First-principles data

[r2SCAN+rVV10] pristine Al(111), band of the Al-N stretch of N bonded to Al, two C and Hf (mixed with the motion of the slab's own bonds; one mode per cell) at the reacting site after the step Hf(NMe2)4 → Hf(NMe2)3* + NMe2*, in-plane cell area of 1.1 nm² (remark: not checked against measurements; the product may have lower forms): infrared intensity (per cell, field normal to the surface) = 1.0 km/mol
[GGA-PBEsol] α-cristobalite SiO2(101) with 4.9 single silanols per nm², band of the O-H stretch of OH bonded to Si (one mode per cell) at the reacting site before the step O-SiMe3* + GaMe3 → O-GaMe2* + SiMe4 (earlier: SiMe3(NMe2) binds at O-H and loses NMe2 as HNMe2), 1.6 nm² cell (remark: not checked against measurements; rough, from few k-points): infrared intensity (per cell, summed over both in-plane directions) = 250 km/mol
[r2SCAN+rVV10] pristine Ir(111), band of the antisymmetric deformation of CH3 bonded to N (the higher in wavenumber of 2 such; 2 modes per cell) at the reacting site before the step NMe2* + H* → HNMe2 (earlier: HNMe2 dissociates at a bond to H), in-plane cell area of 1.0 nm² (remark: not checked against measurements): infrared intensity (per cell, field normal to the surface) = 3.8 km/mol
[rev-vdW-DF2] pristine Ru(0001), band of the up-and-down vibration of H bonded to three Ru (one mode per cell) at the reacting site before the step Br* + H* → HBr (earlier: HBr dissociates at a bond to H), in-plane cell area of 1.0 nm² (remark: not checked against measurements): infrared intensity (per cell, field normal to the surface) = 0.2 km/mol
[GGA-PBEsol] β-Si3N4(0001) (NH2: 6.0 nm⁻², NH: 6.0 nm⁻²), band of the rock of CH3 bonded to C (mixed with the C-C stretch of CH3 bonded to C; the 3rd highest in wavenumber of 4 such; 4 modes per cell) at the reacting site after the step N-H* + Mo(NtBu)2(NMe2)2 → N-Mo(NtBu)2(NMe2)* + HNMe2, in-plane cell area of 1.5 nm² (remark: not checked against measurements; the product may have lower forms; rough, from few k-points): infrared intensity (per cell, summed over both in-plane directions) = 25 km/mol
[GGA-PBEsol] α-Al2O3(0001) (hydroxylated, bridging OH: 15.3 nm⁻²), band of the antisymmetric Al-O stretch of O bonded to three Al (one mode per cell) at the reacting site after the step O-SiMe3* + AlMe3 → O-AlMe2* + SiMe4 (earlier: SiMe3(NMe2) binds at O-H and loses NMe2 as HNMe2), in-plane cell area of 1.4 nm² (remark: not checked against measurements; the product may have lower forms; rough, from few k-points): infrared intensity (per cell, summed over both in-plane directions) = 82 km/mol
[GGA-PBEsol] Si(100)-(2×1), with one H on each dimer atom, band of the C-C stretch of CH bonded to two C and Ru (mixed with the bend of CH bonded to two C and Ru; the 2nd highest in wavenumber of 3 such; one mode per cell) at the reacting site after the step Si-H* + Ru(EtCp)(dmpd) → Si-Ru(EtCp)* + Hdmpd (dmpd = 2,4-dimethylpentadienyl), 1.2 nm² cell (remark: not checked against measurements; the product may have lower forms): infrared intensity (per cell, field normal to the surface) = 1.0 km/mol
[GGA-PBEsol] amorphous HfO2 with 6.7 OH/nm², band of the bend of OH bonded to two Hf (the 2nd highest in wavenumber of 5 such; one mode per cell) at the reacting site before the step O-HfCl3* + H2O → O-HfCl2(OH)* + HCl (earlier: HfCl4 binds at O-H and loses Cl as HCl), in-plane cell area of 1.2 nm² (remark: not checked against measurements; one small patch, and a learned potential made the glass; rough, from few k-points): infrared intensity (per cell, summed over both in-plane directions) = 130 km/mol
[r2SCAN+rVV10] amorphous InGaZnO4 with 6.9 OH per nm², band of the antisymmetric deformation of CH3 bonded to Al (4 modes per cell) at the reacting site after the step O-H* + AlMe3 → O-AlMe2* + CH4, 1.2 nm² cell (remark: not checked against measurements; one small patch, and a learned potential made the glass; the product may have lower forms): infrared intensity (per cell, field normal to the surface) = 2.2 km/mol
[GGA-PBEsol] bare TiN(100), band of the symmetric C-H stretch of CH3 bonded to Si (3 modes per cell) at the reacting site after the step SiMe3Cl → SiMe3* + Cl*, 1.2 nm² cell (remark: not checked against measurements; the product may have lower forms): infrared intensity (per cell, field normal to the surface) = 0.7 km/mol
[GGA-PBEsol] pristine Ge(100) in the p(2×2) asymmetric-dimer structure, band of the rock of CH3 bonded to N (mixed with the rock of CH3 bonded to C; N-C stretch of CH2 bonded to C and N; the higher in wavenumber of 2 such; 6 modes per cell) at the reacting site after the step Hf(NEtMe)4 → Hf(NEtMe)3* + NEtMe*, in-plane cell area of 1.3 nm² (remark: not checked against measurements; another conformer than in r2SCAN+rVV10; the product may have lower forms; rough, from few k-points): infrared intensity (per cell, summed over both in-plane directions) = 370 km/mol
[GGA-PBEsol] hydroxylated bixbyite Y2O3(111), with 3.1 bridging OH per nm², band of the bend of OH bonded to three Y (the lower in wavenumber of 2 such; 2 modes per cell) at the reacting site before the step O-H* + MoO2Cl2 → O-MoO2Cl* + HCl, 1.9 nm² cell (remark: not checked against measurements; rough, from few k-points): infrared intensity (per cell, summed over both in-plane directions) = 280 km/mol
[rev-vdW-DF2] diamond(100)-(2×1), with one H on each dimer atom, band of the C-H stretch of CH bonded to three C (16 modes per cell), in-plane cell area of 1.0 nm² (remark: not checked against measurements): infrared intensity (per cell, field normal to the surface) = 150 km/mol
[GGA-PBEsol] otherwise clean Si0.75Ge0.25(001)-2×1, band of the Si-H stretch of SiH bonded to three Si (one mode per cell) at the reacting site before the step H* + H* → H2(g) (at the two atoms of one dimer (Si-H and Si-H)), 2.4 nm² cell (remark: not checked against measurements): infrared intensity (per cell, field normal to the surface) = 16 km/mol